First-principles data

Calculations on As2Te2Se (R-3m) with AMSET without the carriers' screening of phonons (r2SCAN's bands fitted to HSE06's, with spin-orbit coupling) yield an AMSET thermopower at n = 10¹⁹ cm⁻³ and T = 900 K of -340 uV/K and a polar optical phonon scattering rate of electrons in the pure crystal at 900 K of 91.3 per ps. Calculations on Mg4TeSe3 (Pmn2_1) (temperature: 900, bands: hse06, carriers: electrons, doping: 19) with AMSET without the carriers' screening of phonons (r2SCAN's bands fitted to HSE06's, with spin-orbit coupling) yield an AMSET thermopower at n = 10¹⁹ cm⁻³ and T = 900 K of -242 uV/K, a maximum n-type power factor at 900 K (AMSET) of 3.8 μW/(cm K²), a maximum n-type power factor along the best axis at 900 K (AMSET) of 3.9 μW/(cm K²), a ratio of the maximum n-type power factor along the best axis to the worst-axis power factor at the same carrier concentration (AMSET, 900 K) of 1.1 and a peak dimensionless figure of merit for electron carriers at 900 K with an assumed phonon thermal conductivity κph of 0.27. With AMSET without the carriers' screening of phonons (r2SCAN's bands fitted to HSE06's, with spin-orbit coupling), we obtain for CaSn4Te5 (R-3m) (temperature: 900, bands: hse06, carriers: electrons, doping: 19) an AMSET thermopower at n = 10¹⁹ cm⁻³ and T = 900 K of -269 uV/K, a maximum n-type power factor at 900 K (AMSET) of 10.2 μW/(cm K²), a maximum n-type power factor along the best axis at 900 K (AMSET) of 13.7 μW/(cm K²), a ratio of the maximum n-type power factor along the best axis to the worst-axis power factor at the same carrier concentration (AMSET, 900 K) of 4.3 and a peak dimensionless figure of merit for electron carriers at 900 K with an assumed phonon thermal conductivity κph of 0.44. With AMSET without the carriers' screening of phonons (r2SCAN's bands fitted to HSE06's, with spin-orbit coupling), we obtain for ZnBeTe2 (I-42d) (temperature: 900, bands: hse06, carriers: electrons, doping: 19) an AMSET thermopower at n = 10¹⁹ cm⁻³ and T = 900 K of -467 uV/K, a maximum n-type power factor at 900 K (AMSET) of 51.4 μW/(cm K²), a maximum n-type power factor along the best axis at 900 K (AMSET) of 56.2 μW/(cm K²), a ratio of the maximum n-type power factor along the best axis to the worst-axis power factor at the same carrier concentration (AMSET, 900 K) of 1.3 and a peak dimensionless figure of merit for electron carriers at 900 K with an assumed phonon thermal conductivity κph of 1.37.